First-principles data

Nb4Si3 (Cmcm) by r2SCAN meta-GGA → density 6.78 g/cm³, energy above competing phases 153 meV/atom, cohesive energy 6.22 eV/atom, states at Fermi level 0.37 per eV per atom
Cu3SF (Pnma) by r2SCAN+rVV10 → volume 12.9 Å³/atom